Compound, Symmetry, System, Theory, Result
Al3ZnNi3Fe(110) slab, P4mm, 6.2 Å film, DFT (PBE), mean distance to the nearest neighbour 2.449 Å; distance between the film's outermost nuclei 4.471 Å; shortest distance between two atoms 2.384 Å
ReVSi4(100) slab, C2/m, 3.9 Å film, DFT (PBE), mean distance to the nearest neighbour 2.516 Å; distance between the film's outermost nuclei 2.496 Å; shortest distance between two atoms 2.491 Å
B1 magnesia(110) slab, -, 14.9 Å film, DFT (r2SCAN), mean distance to the nearest neighbour 2.057 Å; distance between the film's outermost nuclei 13.28 Å; shortest distance between two atoms 1.999 Å
half-Heusler SnAuSc(110) slab, F-43m, 6.8 Å film, DFT (PBEsol), mean distance to the nearest neighbour 2.757 Å; distance between the film's outermost nuclei 5.013 Å; shortest distance between two atoms 2.688 Å
r-boron nitride, R3m, "2D slab, 4 layers", r²SCAN+rVV10, mean distance to the nearest neighbour 1.443 Å; mean spacing of the layers 3.274 Å
Mo2WS6, Cm, "2D slab, 1 layer", PBE+D3(BJ), mean distance to the nearest neighbour 2.403 Å; height between the outermost atoms 3.143 Å; lattice constant a 3.155 Å; lattice constant b 16.39 Å
yttrium orthovanadate(100) slab, I4_1/amd, 3.6 Å film, DFT (PBEsol), mean distance to the nearest neighbour 1.800 Å; distance between the film's outermost nuclei 2.511 Å; shortest distance between two atoms 1.688 Å
Zn2SrSi2(010) slab, Imm2, 8.9 Å film, DFT (PBE), mean distance to the nearest neighbour 2.635 Å; distance between the film's outermost nuclei 6.742 Å; shortest distance between two atoms 2.459 Å
TiBeB(11-20) slab, P-6m2, 6.6 Å film, DFT (PBE), mean distance to the nearest neighbour 2.002 Å; distance between the film's outermost nuclei 5.143 Å; shortest distance between two atoms 1.831 Å
BiIn2(11-20) slab, P-6m2, 5.4 Å film, DFT (PBEsol), mean distance to the nearest neighbour 3.170 Å; distance between the film's outermost nuclei 2.723 Å; shortest distance between two atoms 3.148 Å
As4P3I3, Cm, "2D slab, 1 layer", PBE+D3(BJ), mean distance to the nearest neighbour 2.456 Å; height between the outermost atoms 5.950 Å; lattice constant a 3.696 Å; lattice constant b 9.825 Å
NaAu2CdGe2, Imm2, "(100) surface, 8.6 Å film", DFT (PBE), mean distance to the nearest neighbour 2.707 Å; distance between the film's outermost nuclei 6.774 Å; shortest distance between two atoms 2.548 Å
TiTa2Ru3, P4/mmm, "(101) surface, 5.8 Å film", DFT (PBEsol), mean distance to the nearest neighbour 2.508 Å; distance between the film's outermost nuclei 4.695 Å; shortest distance between two atoms 2.467 Å
ZrGa2-type Al2Ti(010) slab, -, 6.0 Å film, DFT (PBEsol), mean distance to the nearest neighbour 2.719 Å; distance between the film's outermost nuclei 4.185 Å; shortest distance between two atoms 2.674 Å
Cd3MgS2Te2(11-20) slab, R3m, 4.3 Å film, DFT (PBEsol), mean distance to the nearest neighbour 2.542 Å; distance between the film's outermost nuclei 3.094 Å; shortest distance between two atoms 2.389 Å
In2Al2BP5(010) slab, Cm, 5.8 Å film, DFT (r2SCAN), mean distance to the nearest neighbour 2.220 Å; distance between the film's outermost nuclei 4.631 Å; shortest distance between two atoms 1.921 Å